Calculated properties

formula	method	newly formed Ga–S bond distance in product 1 [Å]	Mayer bond order of the new Ga-S bond in the first product	q_Ga (Hirshfeld, product 1) [e]	d(H–C) of the new bond in the second product [Å]	BO_Mayer(H–C) of the new bond in product 2
gas-phase proton-transfer reaction Ga(C2H5)3 + CH3SH → Ga(C2H5)2(CH3S) + C2H6	ωB97X-D3(BJ)	2.20	1.16	0.45	1.10	0.98